Compound  Case  Method  Remark  Result
CHNH(ads) → HCN(ads) + H(ads) on ε-TaN(10-11) (N termination)  -  harmonic transition-state theory on rev-vdW-DF2  this method missed its lab check on barriers  lg(k<sub>fwd</sub>/s⁻¹) at 200 °C 2.3; lg(k<sub>fwd</sub>/s⁻¹) at 300 °C 4.2; lg(k<sub>fwd</sub>/s⁻¹) at 400 °C 5.5; log₁₀(k_−1/s⁻¹), reverse step, per site with θ = 1 for each reacting adsorbate, T = 300 °C -0.8
dissociation of adsorbed RuF into adsorbed Ru and F on Ru(0001) with 5.9 preadsorbed N atoms per nm²  A = 1.02 nm²  harmonic transition-state theory on r2SCAN+rVV10//rev-vdW-DF2  the same calculation in rev-vdW-DF2 missed its lab check on clean surfaces' barriers; the layer rearranges into a higher form than its reference, and a lower one may exist  lg(k<sub>fwd</sub>/s⁻¹) at 200 °C 1.3; lg(k<sub>fwd</sub>/s⁻¹) at 300 °C 3.2; lg(k<sub>fwd</sub>/s⁻¹) at 400 °C 4.5; log₁₀(k_−1/s⁻¹), reverse step, per site with θ = 1 for each reacting adsorbate, T = 300 °C 10.1
AlH<sub>2</sub>(N(CH<sub>3</sub>)<sub>3</sub>)* → AlH(N(CH<sub>3</sub>)<sub>3</sub>)* + H* on Al/Sc-terminated Al<sub>3</sub>Sc(111)  -  harmonic transition-state theory on RPBE//rev-vdW-DF2  -  lg(k<sub>fwd</sub>/s⁻¹) at 200 °C 9.1; lg(k<sub>fwd</sub>/s⁻¹) at 300 °C 9.8; lg(k<sub>fwd</sub>/s⁻¹) at 400 °C 10.3; log₁₀(k_−1/s⁻¹), reverse step, per site with θ = 1 for each reacting adsorbate, T = 300 °C 10.0
the reaction MoCl5* → MoCl4* + Cl* on Mo(110) precovered with 6.2 O per nm²  1.12 nm² cell  harmonic transition-state theory on r2SCAN+rVV10//rev-vdW-DF2  the same calculation in rev-vdW-DF2 missed its lab check on clean surfaces' barriers; the layer rearranges into a higher form than its reference, and a lower one may exist; it may split as it lands; the saddle has no imaginary mode on a rigid slab; may be too fast, as any rise to the separated fragments isn't counted  lg(k<sub>fwd</sub>/s⁻¹) at 200 °C 11.8; lg(k<sub>fwd</sub>/s⁻¹) at 300 °C 11.9; lg(k<sub>fwd</sub>/s⁻¹) at 400 °C 12.0
reaction CNH* → NH* + C* on Sc/Si-terminated ScSi(010) (axes c < a < b)  -  harmonic transition-state theory on rev-vdW-DF2  this method missed its lab check on barriers; the program warned about an electronic state  lg(k<sub>fwd</sub>/s⁻¹) at 200 °C 1.1; lg(k<sub>fwd</sub>/s⁻¹) at 300 °C 3.2; lg(k<sub>fwd</sub>/s⁻¹) at 400 °C 4.7; log₁₀(k_−1/s⁻¹), reverse step, per site with θ = 1 for each reacting adsorbate, T = 300 °C 6.5
CH<sub>4</sub>* → CH<sub>3</sub>* + H* on Ir(111) already carrying 5.8 × 10¹⁴ I adatoms/cm²  A = 1.03 nm²  harmonic transition-state theory on optB88-vdW//rev-vdW-DF2  the same calculation in rev-vdW-DF2 missed its lab check on clean surfaces' barriers  lg(k<sub>fwd</sub>/s⁻¹) at 200 °C 1.1; lg(k<sub>fwd</sub>/s⁻¹) at 300 °C 2.8; lg(k<sub>fwd</sub>/s⁻¹) at 400 °C 3.9; log₁₀(k_−1/s⁻¹), reverse step, per site with θ = 1 for each reacting adsorbate, T = 300 °C 5.8; log10 of the reactive sticking probability at 300 °C, assuming no blocking by the layer -8.0
Rh(CH<sub>2</sub>CHCH<sub>2</sub>)<sub>3</sub>(a) → Rh(CH<sub>2</sub>CHCH<sub>2</sub>)<sub>2</sub>(CH<sub>2</sub>CHCH)(a) + H(a) on RhAl(110)-Al/Rh  -  harmonic transition-state theory on optB88-vdW//rev-vdW-DF2  the same calculation in rev-vdW-DF2 missed its lab check on barriers; the barrier may be too low, as DFT didn't follow the whole path  lg(k<sub>fwd</sub>/s⁻¹) at 200 °C 7.6; lg(k<sub>fwd</sub>/s⁻¹) at 300 °C 8.5; lg(k<sub>fwd</sub>/s⁻¹) at 400 °C 9.2; log₁₀(k_−1/s⁻¹), reverse step, per site with θ = 1 for each reacting adsorbate, T = 300 °C -4.0; log10 of the reactive sticking coefficient at 300 °C -2.0
CH<sub>2</sub>NH<sub>2</sub>(ads) → CH<sub>2</sub>(ads) + NH<sub>2</sub>(ads) on Si-terminated t-MoSi<sub>2</sub>(112)  -  harmonic transition-state theory on rev-vdW-DF2  this method missed its lab check on barriers  lg(k<sub>fwd</sub>/s⁻¹) at 200 °C 3.0; lg(k<sub>fwd</sub>/s⁻¹) at 300 °C 4.8; lg(k<sub>fwd</sub>/s⁻¹) at 400 °C 6.0; log₁₀(k_−1/s⁻¹), reverse step, per site with θ = 1 for each reacting adsorbate, T = 300 °C -3.6
bond scission of adsorbed H<sub>2</sub>O that gives OH* and H* on platinum (111)  -  harmonic transition-state theory on r2SCAN+rVV10//rev-vdW-DF2  the same calculation in rev-vdW-DF2 missed its lab check on barriers  lg(k<sub>fwd</sub>/s⁻¹) at 200 °C 3.4; lg(k<sub>fwd</sub>/s⁻¹) at 300 °C 4.8; lg(k<sub>fwd</sub>/s⁻¹) at 400 °C 5.8; log₁₀(k_−1/s⁻¹), reverse step, per site with θ = 1 for each reacting adsorbate, T = 300 °C 9.2; log10 of the reactive sticking coefficient at 300 °C -5.5
the reaction I2* → 2 I* on Si-terminated tetragonal WSi2(112)  -  harmonic transition-state theory on RPBE//rev-vdW-DF2  the saddle is mainly another motion than the bond's breaking  lg(k<sub>fwd</sub>/s⁻¹) at 200 °C 11.4; lg(k<sub>fwd</sub>/s⁻¹) at 300 °C 11.5; lg(k<sub>fwd</sub>/s⁻¹) at 400 °C 11.6; log₁₀(k_−1/s⁻¹), reverse step, per site with θ = 1 for each reacting adsorbate, T = 300 °C -5.3; log10 of the reactive sticking coefficient at 300 °C 0.0
the reaction SiHN(C(CH3)(NCH(CH3)2))(CH(CH3)2)* → iPr-amd* + SiH* on Ni/Si-terminated NiSi(010) (axes b < a < c)  iPr-amd: N,N'-diisopropylacetamidinate  harmonic transition-state theory on RPBE//rev-vdW-DF2  -  lg(k<sub>fwd</sub>/s⁻¹) at 200 °C 12.0; lg(k<sub>fwd</sub>/s⁻¹) at 300 °C 12.2; lg(k<sub>fwd</sub>/s⁻¹) at 400 °C 12.4; log₁₀(k_−1/s⁻¹), reverse step, per site with θ = 1 for each reacting adsorbate, T = 300 °C 5.7
reaction of adsorbed Mo(NH<sub>2</sub>)Cl to form adsorbed Mo(HCl)(NH) at the molybdenum/nitrogen-terminated (001) face of beta-phase Mo<sub>2</sub>N  -  harmonic transition-state theory on r2SCAN+rVV10//rev-vdW-DF2  the same calculation in rev-vdW-DF2 missed its lab check on barriers; the program warned about an electronic state  lg(k<sub>fwd</sub>/s⁻¹) at 200 °C -14.0; lg(k<sub>fwd</sub>/s⁻¹) at 300 °C -9.1; lg(k<sub>fwd</sub>/s⁻¹) at 400 °C -5.6
reaction dmap* → CH3N(CH3)CH2C(CH3)O* + H* on Ni(111)  dmap: 1-dimethylamino-2-propoxide  harmonic transition-state theory on RPBE//rev-vdW-DF2  -  lg(k<sub>fwd</sub>/s⁻¹) at 200 °C 4.1; lg(k<sub>fwd</sub>/s⁻¹) at 300 °C 5.7; lg(k<sub>fwd</sub>/s⁻¹) at 400 °C 6.8; log₁₀(k_−1/s⁻¹), reverse step, per site with θ = 1 for each reacting adsorbate, T = 300 °C 7.8
the reaction CH2CCH2* → CH2C* + CH2* on Ni-terminated δ-Ni2Si(100) (axes b < a < c)  -  harmonic transition-state theory on rev-vdW-DF2  this method missed its lab check on barriers  lg(k<sub>fwd</sub>/s⁻¹) at 200 °C 2.2; lg(k<sub>fwd</sub>/s⁻¹) at 300 °C 4.0; lg(k<sub>fwd</sub>/s⁻¹) at 400 °C 5.2; log₁₀(k_−1/s⁻¹), reverse step, per site with θ = 1 for each reacting adsorbate, T = 300 °C 7.1; log10 of the reactive sticking coefficient at 300 °C 0.0
bond scission of adsorbed CH<sub>3</sub>I that gives CH<sub>3</sub>* and I* on cobalt (0001)  -  harmonic transition-state theory on optB88-vdW//rev-vdW-DF2  the same calculation in rev-vdW-DF2 missed its lab check on barriers  lg(k<sub>fwd</sub>/s⁻¹) at 200 °C 10.6; lg(k<sub>fwd</sub>/s⁻¹) at 300 °C 11.2; lg(k<sub>fwd</sub>/s⁻¹) at 400 °C 11.7; log₁₀(k_−1/s⁻¹), reverse step, per site with θ = 1 for each reacting adsorbate, T = 300 °C -1.7; log10 of the reactive sticking coefficient at 300 °C 0.0
MoF<sub>5</sub>* → MoF<sub>4</sub>* + F* on the Si-terminated Mo<sub>3</sub>Si(110) surface  -  harmonic transition-state theory on RPBE//rev-vdW-DF2  further bonds break past the saddle  lg(k<sub>fwd</sub>/s⁻¹) at 200 °C 12.0; lg(k<sub>fwd</sub>/s⁻¹) at 300 °C 12.2; lg(k<sub>fwd</sub>/s⁻¹) at 400 °C 12.3; log10 of the reactive sticking coefficient at 300 °C 0.0
SiC* → C* + Si* on the Al-terminated (110) surface of Al<sub>3</sub>Ta  -  harmonic transition-state theory on RPBE//rev-vdW-DF2  -  lg(k<sub>fwd</sub>/s⁻¹) at 200 °C -1.1; lg(k<sub>fwd</sub>/s⁻¹) at 300 °C 1.3; lg(k<sub>fwd</sub>/s⁻¹) at 400 °C 3.0; log₁₀(k_−1/s⁻¹), reverse step, per site with θ = 1 for each reacting adsorbate, T = 300 °C 12.0
reaction CpH* → (Cp)* + H* on Si-terminated TiSi(210) (axes b < c < a)  -  harmonic transition-state theory on RPBE//rev-vdW-DF2  the saddle is mainly another motion than the bond's breaking; the reactant is unbound in this method, so this means little  lg(k<sub>fwd</sub>/s⁻¹) at 200 °C 11.5; lg(k<sub>fwd</sub>/s⁻¹) at 300 °C 11.8; lg(k<sub>fwd</sub>/s⁻¹) at 400 °C 12.0
elementary step *Ti(CH<sub>3</sub>CH(CH<sub>3</sub>)O)3 → *Ti(CH<sub>3</sub>CH(CH<sub>3</sub>)O)2 + *CH<sub>3</sub>CH(CH<sub>3</sub>)O over the Al-terminated Al<sub>3</sub>Ti (110) facet  -  harmonic transition-state theory on r2SCAN+rVV10//rev-vdW-DF2  the same calculation in rev-vdW-DF2 missed its lab check on barriers; may include the slab's own magnetism  lg(k<sub>fwd</sub>/s⁻¹) at 200 °C 2.5; lg(k<sub>fwd</sub>/s⁻¹) at 300 °C 4.2; lg(k<sub>fwd</sub>/s⁻¹) at 400 °C 5.4; log₁₀(k_−1/s⁻¹), reverse step, per site with θ = 1 for each reacting adsorbate, T = 300 °C 7.6
the reaction SiFN(CH3)2* → N(CH3)2* + SiF* on Si-terminated TaSi2(10-12)  -  harmonic transition-state theory on RPBE//rev-vdW-DF2  -  lg(k<sub>fwd</sub>/s⁻¹) at 200 °C 10.3; lg(k<sub>fwd</sub>/s⁻¹) at 300 °C 10.8; lg(k<sub>fwd</sub>/s⁻¹) at 400 °C 11.2; log₁₀(k_−1/s⁻¹), reverse step, per site with θ = 1 for each reacting adsorbate, T = 300 °C 9.4
decomposition of the HF adsorbate to F and H adatoms on mixed Al/Ni-terminated NiAl(110)  -  harmonic transition-state theory on rev-vdW-DF2  this method missed its lab check on barriers  lg(k<sub>fwd</sub>/s⁻¹) at 200 °C 11.9; lg(k<sub>fwd</sub>/s⁻¹) at 300 °C 11.9; lg(k<sub>fwd</sub>/s⁻¹) at 400 °C 11.8; log₁₀(k_−1/s⁻¹), reverse step, per site with θ = 1 for each reacting adsorbate, T = 300 °C 2.9; log10 of the reactive sticking coefficient at 300 °C -0.4
dissociation of adsorbed AlCl3F into AlCl2F* and Cl* on Al-terminated RuAl(100)  -  harmonic transition-state theory on r2SCAN+rVV10//rev-vdW-DF2  the same calculation in rev-vdW-DF2 missed its lab check on barriers  lg(k<sub>fwd</sub>/s⁻¹) at 200 °C 10.1; lg(k<sub>fwd</sub>/s⁻¹) at 300 °C 10.6; lg(k<sub>fwd</sub>/s⁻¹) at 400 °C 10.9; log₁₀(k_−1/s⁻¹), reverse step, per site with θ = 1 for each reacting adsorbate, T = 300 °C 10.5
bond scission of adsorbed CH<sub>3</sub>C(CH)NC(CH<sub>3</sub>)(O)O that gives CH<sub>3</sub>C(CH)NC(CH<sub>3</sub>)O* and O* on copper (111)  -  harmonic transition-state theory on RPBE//rev-vdW-DF2  -  lg(k<sub>fwd</sub>/s⁻¹) at 200 °C 10.9; lg(k<sub>fwd</sub>/s⁻¹) at 300 °C 11.3; lg(k<sub>fwd</sub>/s⁻¹) at 400 °C 11.6; log₁₀(k_−1/s⁻¹), reverse step, per site with θ = 1 for each reacting adsorbate, T = 300 °C 2.8
splitting of chemisorbed SiCl<sub>2</sub>F<sub>2</sub> into adsorbed SiCl<sub>2</sub>F and a fluorine adatom on Si-terminated C54-type TiSi<sub>2</sub>(111)  -  harmonic transition-state theory on r2SCAN+rVV10//rev-vdW-DF2  the same calculation in rev-vdW-DF2 missed its lab check on barriers; DFT didn't follow the whole path  lg(k<sub>fwd</sub>/s⁻¹) at 200 °C 4.2; lg(k<sub>fwd</sub>/s⁻¹) at 300 °C 5.5; lg(k<sub>fwd</sub>/s⁻¹) at 400 °C 6.5; log₁₀(k_−1/s⁻¹), reverse step, per site with θ = 1 for each reacting adsorbate, T = 300 °C 4.3; log10 of the reactive sticking coefficient at 300 °C -8.0